Computed values

formula	space group	functional	result
Sr6PdAu2N	P21/c	r2SCAN	electron occupation of the 4d subshell per palladium atom 9.8; occupied Pd 4d band center relative to the Fermi level -2.73 eV; electron occupation of the 5d subshell per gold atom 9.9; occupied Au 5d band center relative to the Fermi level -4.60 eV; electron occupation of the 2p subshell per nitrogen atom 4.9; occupied N 2p band center relative to the Fermi level -1.90 eV
Rb10O3Br4	I4/mmm	r²SCAN+rVV10	electron occupation of the 4p subshell per rubidium atom 6.0; VBM-referenced center of mass of the occupied Rb 4p partial DOS -11.84 eV; electron occupation of the 2p subshell per oxygen atom 5.4; VBM-referenced center of mass of the occupied O 2p partial DOS -0.60 eV; electron occupation of the 4p subshell per bromine atom 5.7; VBM-referenced center of mass of the occupied Br 4p partial DOS -4.25 eV
monoclinic Eu(CH3ON)2(HCO2)3	C2, #5	r2SCAN	electron occupation of the 4f subshell per europium atom 6.2; VBM-referenced center of mass of the occupied Eu 4f partial DOS -0.84 eV; electron occupation of the 2p subshell per carbon atom 2.0; VBM-referenced center of mass of the occupied C 2p partial DOS -5.69 eV; electron occupation of the 2p subshell per oxygen atom 4.7; VBM-referenced center of mass of the occupied O 2p partial DOS -2.82 eV
orthorhombic VCrP	Ima2, #46	r2SCAN	electron occupation of the 3d subshell per vanadium atom 4.0; occupied V 3d band center relative to the Fermi level -2.54 eV; electron occupation of the 3d subshell per chromium atom 5.4; occupied Cr 3d band center relative to the Fermi level -2.33 eV; electron occupation of the 3p subshell per phosphorus atom 3.7; occupied P 3p band center relative to the Fermi level -5.44 eV
monoclinic NaBiIn2Cl6	P2_1/c, #14	r²SCAN+rVV10	electron occupation of the 6s subshell per bismuth atom 2.0; VBM-referenced center of mass of the occupied Bi 6s partial DOS -9.64 eV; electron occupation of the 6p subshell per bismuth atom 1.8; electron occupation of the 5s subshell per indium atom 2.0; VBM-referenced center of mass of the occupied In 5s partial DOS -1.82 eV; electron occupation of the 5p subshell per indium atom 0.7
hexagonal Sr5Ge7	P-62m, #189	r2SCAN	electron occupation of the 4s subshell per germanium atom 1.5; occupied Ge 4s band center relative to the Fermi level -8.47 eV; electron occupation of the 4p subshell per germanium atom 3.3; occupied Ge 4p band center relative to the Fermi level -2.53 eV
monoclinic Sn3Sb2Se	P2_1/c, #14	r²SCAN+rVV10	electron occupation of the 5s subshell per tin atom 1.7; occupied Sn 5s band center relative to the Fermi level -6.74 eV; electron occupation of the 5p subshell per tin atom 2.2; electron occupation of the 5s subshell per antimony atom 1.6; occupied Sb 5s band center relative to the Fermi level -9.38 eV; electron occupation of the 5p subshell per antimony atom 3.4
Hf2FeCo	Fm-3m	r2SCAN	electron occupation of the 5d subshell per hafnium atom 3.1; occupied Hf 5d band center relative to the Fermi level -2.40 eV; electron occupation of the 3d subshell per iron atom 6.9; occupied Fe 3d band center relative to the Fermi level -1.53 eV; electron occupation of the 3d subshell per cobalt atom 7.8; occupied Co 3d band center relative to the Fermi level -2.24 eV
CuIrTe4	C2/m	r²SCAN+rVV10	electron occupation of the 3d subshell per copper atom 9.7; occupied Cu 3d band center relative to the Fermi level -3.21 eV; electron occupation of the 5d subshell per iridium atom 8.1; occupied Ir 5d band center relative to the Fermi level -2.97 eV; electron occupation of the 5s subshell per tellurium atom 1.9; occupied Te 5s band center relative to the Fermi level -11.72 eV
GaSn5	Cmmm	r2SCAN	electron occupation of the 4s subshell per gallium atom 1.5; occupied Ga 4s band center relative to the Fermi level -5.24 eV; electron occupation of the 4p subshell per gallium atom 1.8; occupied Ga 4p band center relative to the Fermi level -4.13 eV; electron occupation of the 5s subshell per tin atom 1.6; occupied Sn 5s band center relative to the Fermi level -6.50 eV
karrooite (MgTi2O5)	Cmcm	r2SCAN	electron occupation of the 3d subshell per titanium atom 1.9; VBM-referenced center of mass of the occupied Ti 3d partial DOS -2.94 eV; electron occupation of the 2p subshell per oxygen atom 5.0; VBM-referenced center of mass of the occupied O 2p partial DOS -2.09 eV
rhombohedral CaBiRh2O6	R3, #146	r2SCAN	electron occupation of the 2p subshell per oxygen atom 5.0; occupied O 2p band center relative to the Fermi level -4.01 eV
orthorhombic YPd7Zn5	Imm2, #44	r2SCAN	electron occupation of the 4d subshell per yttrium atom 2.0; occupied Y 4d band center relative to the Fermi level -2.99 eV; electron occupation of the 4d subshell per palladium atom 9.5; occupied Pd 4d band center relative to the Fermi level -2.93 eV; electron occupation of the 3d subshell per zinc atom 10; occupied Zn 3d band center relative to the Fermi level -7.48 eV
Tutton salt (NH4)2Be2NiF8·6H2O	-	r²SCAN+U+rVV10	electron occupation of the 2p subshell per nitrogen atom 4.2; VBM-referenced center of mass of the occupied N 2p partial DOS -6.98 eV; electron occupation of the 1s subshell per hydrogen atom 0.4; VBM-referenced center of mass of the occupied H 1s partial DOS -7.16 eV; electron occupation of the 3d subshell per nickel atom 8.2; VBM-referenced center of mass of the occupied Ni 3d partial DOS -1.63 eV
triclinic Bi2FeTiO6	P1, #1	r²SCAN+U	electron occupation of the 3d subshell per titanium atom 1.9; VBM-referenced center of mass of the occupied Ti 3d partial DOS -4.58 eV; electron occupation of the 2p subshell per oxygen atom 5.0; VBM-referenced center of mass of the occupied O 2p partial DOS -3.98 eV
orthorhombic Zr3PbO	Cmcm, #63	r2SCAN	electron occupation of the 4d subshell per zirconium atom 3.0; occupied Zr 4d band center relative to the Fermi level -2.17 eV; electron occupation of the 6s subshell per lead atom 1.4; occupied Pb 6s band center relative to the Fermi level -9.79 eV; electron occupation of the 6p subshell per lead atom 3.0; occupied Pb 6p band center relative to the Fermi level -3.10 eV